First-principles data

MoW2O9 (Cmmm, No. 65), +1.5% [001] uniaxial strain by r2SCAN → strain energy Es 5.818 meV/atom, longitudinal stress in uniaxial tension (+) or compression (−) 8.138 GPa
HZO (P21/m, No. 11), [001], [010] shear strain component = +3.38% by MACE-MPA-0+D3(BJ) (machine-learned potential) → strain energy Es 2.532 meV/atom, shear stress component 2.083 GPa
CaMgTe2 (P3m1, No. 156), biaxial ε∥ = +1.2%, (0001) plane by PBEsol → strain energy Es 0.997 meV/atom, average in-plane stress (σxx + σyy)/2 (tensile > 0) 0.343 GPa
Mg2ZnO3 (I4/mmm, No. 139), +1.6% [100] uniaxial strain by SevenNet-0 (machine-learned potential) → strain energy Es 1.639 meV/atom, longitudinal stress in uniaxial tension (+) or compression (−) 3.360 GPa